First-principles data

* Hg₄TeSeS₂ in I4̄2m: r2SCAN+rVV10 frequency-pressure slope of the highest phonon mode 8.4 cm-1/GPa, mode Grüneisen parameter γ(ω$_{max}$) 1.80, minimum mode Grüneisen parameter for frequencies at or above 50 cm-1 1.2, B 54 GPa
* BiTa$_7$O$_{19}$ in P$\bar{6}$c2, No. 188: DFT (r2SCAN) frequency-pressure slope of the highest phonon mode 4.5 cm-1/GPa, mode Grüneisen parameter γ(ω$_{max}$) 0.92, minimum mode Grüneisen parameter for frequencies at or above 50 cm-1 -2.11, B 200 GPa
* ScTiO in P4/nmm, No. 129: DFT (r2SCAN) (remark: In frozen waves, with the same functional and other k-points, the mode nearest to the one at 277 cm⁻¹ lies at 264, so that frequency is doubtful) frequency-pressure slope of the highest phonon mode 4.8 cm-1/GPa, mode Grüneisen parameter γ(ω$_{max}$) 1.67, minimum mode Grüneisen parameter for frequencies at or above 50 cm-1 0.56, B 147 GPa
* CuMn$_4$AlSe$_8$ in F$\bar{4}$3m, No. 216: DFT (r2SCAN) frequency-pressure slope of the highest phonon mode 7.4 cm-1/GPa, mode Grüneisen parameter γ(ω$_{max}$) 1.64, minimum mode Grüneisen parameter for frequencies at or above 50 cm-1 -0.6, B 71 GPa
* Ti$_3$Co$_{20}$B$_6$ in Fm$\bar{3}$m, No. 225: DFT (r2SCAN) frequency-pressure slope of the highest phonon mode 4.1 cm-1/GPa, mode Grüneisen parameter γ(ω$_{max}$) 1.66, minimum mode Grüneisen parameter for frequencies at or above 50 cm-1 1.21, B 235 GPa
* W2Se3S in P-6m2: r2SCAN+rVV10 frequency-pressure slope of the highest phonon mode 3.1 cm-1/GPa, mode Grüneisen parameter γ(ω$_{max}$) 0.29, minimum mode Grüneisen parameter for frequencies at or above 50 cm-1 0.19, B 40 GPa
* ZrGeTe$_4$ in Cmc2$_1$, No. 36: r2SCAN+rVV10 frequency-pressure slope of the highest phonon mode 5.3 cm-1/GPa, mode Grüneisen parameter γ(ω$_{max}$) 0.57, minimum mode Grüneisen parameter for frequencies at or above 50 cm-1 -0.07, B 26 GPa
* SiO$_2$ in Cmc2$_1$, No. 36: DFT (r2SCAN) frequency-pressure slope of the highest phonon mode 2.5 cm-1/GPa, mode Grüneisen parameter γ(ω$_{max}$) 0.05, minimum mode Grüneisen parameter for frequencies at or above 50 cm-1 -1.5, B 26 GPa [expt.: SiO2 (amorphous, fused silica): bulk modulus 36.6 GPa]